Computed values

A Pb-on-Ge substitution in tetragonal Cu6Ge2Y (P4/mmm, tetragonal) (sublattice concentration 1/8) was studied in HSE06, where its density of states within about 0.4 eV of the Fermi level equals 0.265 states/eV per atom.

LaSnO (P4/nmm) was studied in HSE12s, where its density of states within about 0.4 eV of the Fermi level equals 0.198 states/eV per atom.

Within r²SCAN+rVV10, monoclinic MoPtSe6Sn (Cm, monoclinic) is found to have a density of states within about 0.4 eV of the Fermi level of 0.435 states/eV per atom.

Within vdW-DF2, SrCaNiZn (R3m) is found to have a density of states within about 0.4 eV of the Fermi level of 0.695 states/eV per atom.